Simulation summary

WC gives I replacing S (site 1 of 6) in Zn$_4$S$_3$Se [Cm] (on 1 of 12 sublattice sites) (remark: doubtful: it includes the strain energy of another functional's geometry) a ΔE$_{sub}$ of 2.46 eV.
DFT-HSE06 predicts that In$_2$Ga$_3$As$_2$Sb$_3$ [Imm2] has a CBM effective mass of 0.02 m₀.